Calculated properties

1. a-SiO$_{2}$, reaction Si-O + H2O → Si-OH + H-O of one molecule with one Si-O bond, at one 1.63 Å bond picked as typical, with the attacked Si bonded to 4 O, and the leaving O to 2 Si at an angle of 142° to the bond: PBE0-D3(BJ) on r2SCAN+rVV10 geometries (remark: barely checked against measurements; a learned potential made the glass; probably about 0.2 eV too low, to judge by coupled cluster on molecules) E(TS) − E(free molecule) − E(empty glass) 1.33 eV, reaction barrier measured from the molecule's most stable state beside the bond 1.71 eV
2. clean ruthenium (0001) surface, reaction HfCl4 → HfCl3* + Cl* at a full inhibitor layer of (dimethylamino)trimethylsilane (bound by SiMe3(NMe2) → SiC5H14N* + ½ H2; 1.9 per nm²), 1.57 nm² cell: rev-vdW-DF2//r2SCAN+rVV10 (remark: not checked against measurements; the inhibitors move aside, over an unknown barrier; the top may be a constrained point on the way into the layer) TS energy relative to separated reactants 0.39 eV, transition-state energy difference between the inhibited and uninhibited surfaces (inhibited − uninhibited, each at its best site) 2.71 eV
3. clean copper (111) surface, reaction Ru(tmm)(CO)3 → Ru(CO)3* + tmm* (Ru(tmm)(CO)3 = tricarbonyl(trimethylenemethane)ruthenium) at a full inhibitor layer of 2,2,6,6-tetramethyl-3,5-heptanedione (enol) (bound by Hthd → C11H19O2* + ½ H2; 1.3 per nm²), 1.48 nm² cell: r2SCAN+rVV10 (remark: not checked against measurements; from a constrained structure, not a true saddle; the inhibitors move aside, over an unknown barrier; the top may be a constrained point on the way into the layer) TS energy relative to separated reactants 0.21 eV, transition-state energy difference between the inhibited and uninhibited surfaces (inhibited − uninhibited, each at its best site) 0.74 eV
4. amorphous Si3N4, reaction Si-N + HF → Si-F + H-N of one molecule with one Si-N bond, at one 1.78 Å bond picked for a low transition state, with the attacked Si bonded to 4 N, and the leaving N to 3 Si at angles of 116° and 125° to the bond: r2SCAN on r2SCAN+rVV10 geometries (remark: barely checked against measurements; a learned potential made the glass; probably about 0.2 eV too low, to judge by coupled cluster on molecules; the attacked bond doesn't fully break) E(TS) − E(free molecule) − E(empty glass) 0.39 eV
5. clean molybdenum (110) surface, reaction [C8H17S]* + Mo(CO)6 → [C8H17S]Mo(CO)5* + CO at a full inhibitor layer of 1-octanethiol (bound by OctSH → C8H17S* + ½ H2; 5.9 per nm²), less one molecule per cell,, 1.54 nm² cell: optB88-vdW//r2SCAN+rVV10 (remark: not checked against measurements; a structure isn't fully relaxed; from a constrained structure, not a true saddle; the reference layer relaxed to a lower form) TS energy relative to separated reactants 2.85 eV, E$_{a}$ from the adsorbed state 3.33 eV
6. amorphous Si$_{2}$N$_{2}$O (1.7 NH$_{2}$/nm², 3.4 OH/nm², 3.4 NH/nm²), reaction N-H* + BCl3 → N-BCl2* + HCl, 1.18 nm² cell: optB88-vdW//r2SCAN+rVV10 (remark: r2SCAN+rVV10 missed its lab check on barriers; its edge-sharing tetrahedra may be unusually reactive; one patch of a glass that a learned potential made; the slab has a lower form) TS energy relative to separated reactants -0.80 eV
7. silicon (100) surface, 2×1 dimer reconstruction, with one hydrogen atom on each dimer atom, reaction Si-H* + Ru(EtCp)2 → Si-Ru(EtCp)* + EtCpH (Ru(EtCp)2 = bis(ethylcyclopentadienyl)ruthenium) at a full inhibitor layer of butylphosphonic acid (bound by BuPO3H2 + H* → PC4H10O3* + H2; 5.1 per nm²), 1.18 nm² cell: optB88-vdW//r2SCAN+rVV10 (remark: not checked against measurements; a surface atom is drawn up, over an unknown barrier; from a constrained structure, not a true saddle; its electronic state is in doubt; other bonds change too) TS energy relative to separated reactants 5.10 eV, E$_{a}$ from the adsorbed state 5.94 eV
8. clean platinum (111) surface, reaction Hf(NMe2)4 → Hf(NMe2)3* + NMe2* (Hf(NMe2)4 = tetrakis(dimethylamido)hafnium) at a full inhibitor layer of 3-hexyne (bound by hexyne → C6H9* + ½ H2; 3.0 per nm²), 1.67 nm² cell: r2SCAN+rVV10 (remark: not checked against measurements; from a constrained structure, not a true saddle) TS energy relative to separated reactants 3.72 eV, E$_{a}$ from the adsorbed state 4.51 eV, transition-state energy difference between the inhibited and uninhibited surfaces (inhibited − uninhibited, each at its best site) 7.11 eV
9. bare W(110), reaction HfCl4 → HfCl3* + Cl* at a full inhibitor layer of dichlorodimethylsilane (bound by SiMe2Cl2 → SiC2H6* + 2 Cl*; 2.0 per nm²), less one molecule per cell,, 1.48 nm² cell: rev-vdW-DF2//r2SCAN+rVV10 (remark: not checked against measurements; from a constrained structure, not a true saddle; the inhibitors move aside, over an unknown barrier) TS energy relative to separated reactants -2.40 eV, E$_{a}$ from the adsorbed state 0.21 eV, transition-state energy difference between the inhibited and uninhibited surfaces (inhibited − uninhibited, each at its best site) 0.22 eV
10. amorphous Al$_{2}$O$_{3}$ with 7.2×10¹⁴ OH/cm², reaction WF6 → WF5* + F* at a full inhibitor layer of acetic acid (bound by AcOH + OH* → C2H3O2* + H2O; 5.4 per nm²), 1.11 nm² cell: rev-vdW-DF2//r2SCAN+rVV10 (remark: not checked against measurements; from a constrained structure, not a true saddle; one patch of a glass that a learned potential made; the reference layer relaxed to a lower form; the slab has a lower form) TS energy relative to separated reactants 1.49 eV, E$_{a}$ from the adsorbed state 1.77 eV, transition-state energy difference between the inhibited and uninhibited surfaces (inhibited − uninhibited, each at its best site) 2.58 eV
11. a-SiOCN (11 at.% H, Si$_{40}$O$_{40}$N$_{18}$C$_{10}$H$_{14}$ supercell), reaction Si-O + NH3 → Si-NH2 + H-O of one molecule with one Si-O bond, mean over 3 typical bonds: r2SCAN on r2SCAN+rVV10 geometries (remark: barely checked against measurements; the glass is a bond-switching model; probably about 0.2 eV too low, to judge by coupled cluster on molecules; at some sites the attacked bond doesn't fully break; at some sites the search may have missed a lower form) E(TS) − E(free molecule) − E(empty glass) 2.43 eV, reaction barrier measured from the molecule's most stable state beside the bond 2.77 eV
12. amorphous HfO$_{2}$ with 6.7×10¹⁴ OH/cm², reaction O-H* + HfCl4 → O-HfCl3* + HCl at a full inhibitor layer of ethanol (bound by EtOH + OH* → C2H5O* + H2O; 5.9 per nm²), less one molecule per cell,, 1.19 nm² cell: ωB97M-V//r2SCAN+rVV10 (remark: not checked against measurements; one patch of a glass that a learned potential made) TS energy relative to separated reactants 0.33 eV, E$_{a}$ from the adsorbed state 1.00 eV, transition-state energy difference between the inhibited and uninhibited surfaces (inhibited − uninhibited, each at its best site) 1.93 eV, ΔE$_{rxn}$ (separated reactants → adsorbed products) 0.31 eV, reaction energy to the fully separated products, referenced to the separated reactants 0.53 eV
13. hydrogenated amorphous silicon nitride (a-SiN:H, 20 at.% H, Si$_{44}$N$_{62}$H$_{26}$ supercell), reaction Si-N + NH3 → Si-NH2 + H-N of one molecule with one Si-N bond, mean over 3 typical bonds: PBE0-D3(BJ) on r2SCAN+rVV10 geometries (remark: barely checked against measurements; the glass is a bond-switching model; probably about 0.2 eV too low, to judge by coupled cluster on molecules; at some sites the attacked bond doesn't fully break) E(TS) − E(free molecule) − E(empty glass) 3.18 eV, reaction barrier measured from the molecule's most stable state beside the bond 3.09 eV
14. hydroxylated rutile SnO2(110), with 4.7 terminal OH and 4.7 bridging OH per nm², reaction O-H* + HfCl4 → O-HfCl3* + HCl (first ligand exchange), 1.29 nm² cell: r2SCAN+rVV10 (remark: this method missed its lab check on barriers; a higher saddle may lie on the way; sensitive to the slab's thickness) transition state energy with respect to the isolated reactants -1.03 eV, ΔE‡_rev (adsorbed products) 0.16 eV
15. carbon-doped oxide (SiCOH) with one CH3 per Si (amorphous Si$_{22}$C$_{22}$O$_{33}$H$_{66}$ model), reaction Si-O + H2O → Si-OH + H-O of one molecule with one Si-O bond, at one 1.63 Å bond picked as typical, with the attacked Si bonded to 3 O and 1 C, and the leaving O to 2 Si at an angle of 148° to the bond: rev-vdW-DF2 on r2SCAN+rVV10 geometries (remark: barely checked against measurements; the glass is a bond-switching model; probably about 0.2 eV too low, to judge by coupled cluster on molecules) E(TS) − E(free molecule) − E(empty glass) 1.39 eV, reaction barrier measured from the molecule's most stable state beside the bond 1.59 eV